Calculated properties

Task: estimate the r²SCAN result for Ta on the Si site at the (112)[1-10] symmetric tilt grain boundary in C11b MoSi2 (substitutional at a Si site 2.8 Å from the GB plane, one solute per 0.82 nm²) (remark: not checked against measurements).
Answer: segregation energy relative to a substitutional site in bulk MoSi2 (negative = favorable segregation) -0.85 eV

Task: estimate the RPBE result for Si substituting for Mo at the coincidence interface of tetragonal MoSi2(110) with TiN(001) (antisite coverage of 1 per 1.06 nm², lattice matching 6:12 (surface cells), θ = 1.7°, ε(TiN) = 2.7%, -3.8%) (remark: not checked against measurements; an idealized interface, with no sites tried inside the TiN).
Answer: segregation energy at the most stable site, relative to a substitutional site in bulk MoSi2 (negative = favorable segregation) -3.39 eV

Task: estimate the r²SCAN result for Cl substituting for Mo at the coincidence interface of tetragonal MoSi2(110) with Si-terminated 3C-SiC(111) (substituting for Mo 0.5 Å from the interface plane, one solute atom per 0.71 nm², matched at 4:9 surface cells, rotated by 0.1°, SiC strained by -2% and -2.3%) (remark: not checked against measurements; an idealized interface, with no sites tried inside the SiC; the solute relaxes over 1 Å off that site).
Answer: segregation energy relative to a substitutional site in bulk MoSi2 (negative = favorable segregation) -3.51 eV